{"compound": "rhombohedral lanthanum aluminate", "system": "nearest-neighbor F_O–V_La pair, in its lowest form at each charge", "method": "HSE", "remark": "rough, as the host's stress is far from linear; the supercell may bias an open shell's anisotropy; it may have changed its form; not checked against measurements", "ε(-1/-2) − E_VBM at -2% biaxial (001) strain [eV]": 0.463, "defect level E(-1/-2) − Ev in the most stable orientation, uniaxially stressed along [100] to +1% strain [eV]": 0.596}
{"compound": "4H-silicon carbide", "space_group": "P6₃mc, hexagonal", "system": "nearest-neighbor Mg_Si–Fᵢ pair, in its lowest form at each charge", "method": "HSE", "remark": "it may have changed its form; not checked against measurements", "ε(0/-1) − E_VBM at -2% biaxial (001) strain [eV]": 1.083}